DFT results

According to r2SCAN meta-GGA, bcc W(100) with one adsorbed F atom per cell (161 Å² surface cell) (remark: the bare face reconstructs in this cell) has a mean W–F bond distance across the interface between added atoms and substrate of 1.89 Å.